First-principles data

| formula | space group | system | theory | remark | top zone-centre optical mode [cm⁻¹] |
|---|---|---|---|---|---|
| LaHF₂ | R3m | - | rVV10 | without LO-TO splitting | 1249 |
| LiSrZnF₆ | P312 | +1.5% biaxial (0001) strain at constant perpendicular cell length | r2SCAN | without LO-TO splitting | 454 |
| BaMgPd₂Ag₂ | P3̄m1 | - | HSE06 | without LO-TO splitting | 180 |
| AlInN2 | P-4m2 | +3% uniaxial strain along [100] | r2SCAN | without LO-TO splitting | 628 |
| In₃PAsSb | Cm | - | r2SCAN | without LO-TO splitting | 303 |
| Pb3ZnS4 | P4/mmm | on the lattice of Pb3SnS4 | HSE06 | without LO-TO splitting | 320 |
| Ag₂B | P6₃/mmc | - | PET-OMat-S (machine-learned potential) | without LO-TO splitting | 427 |
| L12 Pt3In | Pm-3m | +3.6% uniaxial strain along [001] | LDA | without LO-TO splitting | 190 |
| Al6BAs7 | R3m | - | PBEsol | without LO-TO splitting | 623 |
| MgPbBeSnTe₄ | P2/m | - | PBEsol | without LO-TO splitting | 224 |
| Ag₂SnSSe₂ | Cmc2₁ | - | r2SCAN | without LO-TO splitting | 296 |
| Na2InYI6 | R3 | - | PBEsol | without LO-TO splitting | 163 |